low-density amorphous structure of InGaZnO4 at 4.75 grams per cubic centimetre, O atom (neighbours Ga at 1.79 Å (which has 4 O), In at 2.09 Å (5 O), In at 2.21 Å (4 O); 2.82 Å from the defect) at an O vacancy (charge 0; the missing O was bonded to 1 In, 1 Ga and 1 Zn; nearest metals In at 1.5 Å, Zn at 1.7 Å, Ga at 2.7 Å, Zn at 2.9 Å and Zn at 3.5 Å), broadening = 1 eV, energy calibrated to expt. ZnO peak
functional: r²SCAN with half a core hole
remark: such values missed their lab check; a learned potential made the glass; includes a lasting rearrangement of the glass
E_peak (O K-edge XAS, peak 5 of 5): 541.6 eV

amorphous In-Ga-Zn oxide (In:Ga:Zn = 2:1:1), O atom (neighbours Zn at 1.93 Å (which has 4 O), In at 2.09 Å (4 O), In at 2.29 Å (5 O), Zn at 2.42 Å (5 O); 2.71 Å from the defect) at an O vacancy (charge +2; the missing O was bonded to 2 In and 1 Ga; nearest metals In at 2.2 Å, Ga at 2.7 Å, Zn at 2.7 Å, In at 2.7 Å and Zn at 3.0 Å), 1 eV broadening, energy scale calibrated to ZnO's measured peak
functional: r²SCAN with half a core hole
remark: such values missed their lab check; a learned potential made the glass
E_peak (O K-edge XAS, peak 5 of 5): 545.2 eV

amorphous Ga2O3, O atom (of a hydroxyl; neighbours Ga at 1.96 Å (which has 4 O), Ga at 2.15 Å (6 O), Ga at 2.25 Å (5 O); H at 0.979 Å; 0.98 Å from the defect) at interstitial H (charge +1; as a hydroxyl; nearest metals Ga at 2.5 Å, Ga at 2.7 Å, Ga at 2.8 Å, Ga at 2.8 Å and Ga at 2.8 Å), broadening = 1 eV, energy calibrated to expt. ZnO peak
functional: r²SCAN with half a core hole
remark: such values missed their lab check; a learned potential made the glass
E_peak (O K-edge XAS, peak 5 of 5): 545.8 eV

amorphous In-Ga-Zn-O (In:Ga:Zn = 2:1:2), O atom (of a hydroxyl; neighbours Zn at 2.11 Å (which has 4 O), In at 2.28 Å (5 O), In at 2.48 Å (5 O); H at 0.982 Å; 0.98 Å from the defect) at interstitial H (charge +1; as a hydroxyl; nearest metals In at 2.5 Å, Zn at 2.7 Å, In at 2.8 Å, Ga at 2.9 Å and In at 3.1 Å), broadening = 1 eV, energy calibrated to expt. ZnO peak
functional: LAK with a full core hole on r²SCAN geometries
remark: such values missed their lab check; a learned potential made the glass
E_peak (O K-edge XAS, peak 5 of 5): 547.1 eV

amorphous In-Ga-Zn oxide (In:Ga:Zn = 1:3:2), O atom (neighbours Ga at 1.84 Å (which has 4 O), In at 2.09 Å (5 O), In at 2.16 Å (6 O)), defect-free, quenched sample 3, 1 eV broadening, energy scale calibrated to ZnO's measured peak
functional: r²SCAN with a full core hole
remark: such values missed their lab check; a learned potential made the glass
E_peak (O K-edge XAS, peak 5 of 6): 541.8 eV
E_peak (O K-edge XAS, peak 6 of 6): 544.3 eV

amorphous In-Ga-Zn-O (In:Ga:Zn = 1:1:4), O atom (neighbours Ga at 1.83 Å (which has 4 O), Zn at 1.98 Å (4 O), In at 2.14 Å (5 O)), non-defective cell, melt-quench realization 3, spectrum broadened by 1 eV, photon energies calibrated using the experimental ZnO peak
functional: LAK with a full core hole on r²SCAN geometries
remark: such values missed their lab check; a learned potential made the glass
E_peak (O K-edge XAS, peak 5 of 5): 544.8 eV